1. CuAu-I ordered In₀.₅Ga₀.₅As, uniaxial [110] strain of +3%, laterally clamped: PBE energy relative to the unstrained cell 5.589 meV/atom, uniaxial stress, positive in tension 2.374 GPa
2. SnSeTe, atomically thin sheet, +3.6% in-plane biaxial strain: PBEsol (remark: doubtful) energy relative to the unstrained cell 21.35 meV/atom
3. TiSi₃O₈ (space group R3m, No. 160), -1.5% strain applied along the [11̄00] axis: PET-OMat-S (machine-learned potential) energy relative to the unstrained cell -8.913 meV/atom, uniaxial stress, positive in tension 0.630 GPa
4. hexagonal close-packed Al, -1.6% isotropic strain within the (0001) plane: MEAM (force field) energy relative to the unstrained cell 4.257 meV/atom, mean in-plane stress, positive in tension -2.659 GPa
5. wurtzite ZnSe (space group P6₃mc, No. 186), (101̄0)-plane biaxial strain: +2.4%, cell clamped out of plane: PBEsol+D3 energy relative to the unstrained cell 12.49 meV/atom, mean in-plane stress, positive in tension 3.411 GPa
6. AlBNP (space group P6̄m2, No. 187), uniaxial [112̄0] strain of +3%, laterally clamped: RPBE+D3 energy relative to the unstrained cell 16.28 meV/atom, uniaxial stress, positive in tension 11.85 GPa
7. WTe2, sheet, +1% biaxial strain in its plane: optB86b-vdW energy relative to the unstrained cell 2.350 meV/atom, mean in-plane stress, positive in tension 1.061 N/m
8. In₅Cl₉ (space group R3̄c, No. 167), (0001)-plane biaxial strain: +2.4%, cell clamped out of plane: PET-OMAD-S (machine-learned potential) energy relative to the unstrained cell 3.089 meV/atom, mean in-plane stress, positive in tension 0.715 GPa